{"formula": "clean (0001) surface of ruthenium", "case": "methoxo(methyl)bis(methylcyclopentadienyl)hafnium adsorbed on a full inhibitor layer of butylphosphonic acid (bound by BuPO3H2 → PC4H10O3* + ½ H2; 5.7 per nm²), less one molecule per cell,, A = 1.57 nm² per cell", "xc": "r2SCAN+rVV10", "remark": "the reference layer relaxed to a lower form", "d_min(H_molecule–C_inhibitor) [Å]": 2.59, "vertical distance of the precursor's Hf above the undisturbed layer's highest heavy atom [Å]": 2.2, "Bader net charge of the adsorbate [e]": 0.00}
{"formula": "gas-phase dissociation MoMeCl5 → MoMeCl4 + Cl", "xc": "PBE0-D3(BJ)//ωB97X-D3(BJ)", "remark": "not checked against measurements", "bond dissociation energy at 0 K [eV]": 1.29}